Calculated properties

| Compound | Space group | System | Functional | Result |
|---|---|---|---|---|
| HgZnS2 | Pm, No. 6 | neutral S-site vacancy (VS) (site 2 of 6), 24-atom supercell | r2SCANh | computed largest gap near EF 1.269 eV; computed highest occupied to lowest unoccupied eigenvalue gap 1.269 eV |
| MnHgC4N4S4 | P1, No. 1 | neutral N-site vacancy (VN), 28-atom supercell | HSE | computed largest gap near EF 1.745 eV; computed highest occupied to lowest unoccupied eigenvalue gap 1.745 eV; net magnetic moment of the simulation cell (spin only) 7 μ_B; highest spin moment of any atom 4.475 μ_B |